DFT results

[RPBE ΔSCF on r2SCAN+rVV10 geometries] bare Co(0001) slab, surface Co atom (bonded to 9 Co, and to C and W of the adsorbate; 0.1 Å above the adsorbate-free surface's top heavy atom; one of 2 alike) beside intact adsorbed W(CO)6, coverage 1.19 per nm² (remark: its lab check passed, but had no case like this; at best metastable, as a reacted form is lower; about the mean of a spin-split line): Co 2p3/2 core-level shift with respect to the substrate line = 0.11 eV
[RPBE ΔSCF on r2SCAN+rVV10 geometries] bare CoSi2(111), ending in a Si-Co-Si trilayer, surface Co atom (bonded to 6 Si, and to Cl of the adsorbate; 0.6 Å below the adsorbate-free surface's top heavy atom) beside reacted PCl3 (split into P (on Co and Si), 2 × Cl (on Si) and Cl (on Co and Si)), coverage 0.91 per nm² (remark: its lab check passed, but had no case like this; other products may be lower): Co 2p3/2 core-level shift with respect to the substrate line = -0.40 eV